First-principles data

formula  space group  system  theory  average distance between the defect H atom and 3 neighboring Ga atoms [Å]  net μ_spin [μB]
wurtzite GaN  P63mc  interstitial H, charge -1, C3v symmetry  r2SCAN meta-GGA  1.824  0